Computed values

bilayer of GaSe-type GaInSe2 (Se-In-Ga-Se from the bottom) on GaSe-type GaInSe2 (Se-Ga-In-Se from the bottom) in AbbA BaaB stacking, bottom-up stacking notation, uppercase anions | DFT-LDA (remark: not checked against measurements) | valence band maximum relative to the vacuum above -5.613 eV | conduction band minimum relative to the vacuum above -4.514 eV
untwisted (0°) bilayer CdCl$_{2}$ in the AbC BcA registry, bottom-up stacking notation, uppercase anions | optB86b-vdW (remark: not checked against measurements) | valence band maximum relative to the vacuum above -8.060 eV | conduction band minimum relative to the vacuum above -4.362 eV
SnS-type SnSiSSe monolayer with an upper Si–S sublayer and a lower Sn–Se sublayer, after relaxation of an initially polar structure | DFT-LDA (remark: not checked against measurements; another form is lower than the polar one) | valence band maximum relative to the vacuum above -5.438 eV | conduction band minimum relative to the vacuum above -4.892 eV
bilayer of GaSe-type GaInSe2 (Se-Ga-In-Se from the bottom) on ZrSe2 in AbC AccA stacking, site letters run upward, cations lowercase and anions uppercase, layers constrained to equal in-plane lattice constants | rev-vdW-DF2 with spin-orbit coupling (remark: not checked against measurements) | valence band maximum relative to the vacuum above (at Γ) -5.940 eV | share of the valence band maximum on layer 1 from the bottom 46 % | share of the valence band maximum on layer 2 from the bottom 54 % | conduction band minimum relative to the vacuum above (at M) -5.494 eV | share of the conduction band minimum on layer 1 from the bottom 99 % | share of the conduction band minimum on layer 2 from the bottom 1 %
Al$_{2}$Te$_{3}$ (monolayer, structure type α-In$_{2}$Se$_{3}$), polar initial geometry, 4-coordinated metal lower and 6-coordinated metal upper, then relaxed | PBEsol with spin-orbit coupling (remark: not checked against measurements) | valence band maximum relative to the vacuum above (at Γ) -5.472 eV | conduction band minimum relative to the vacuum above (at 0.91 of the way from Γ to M) -4.706 eV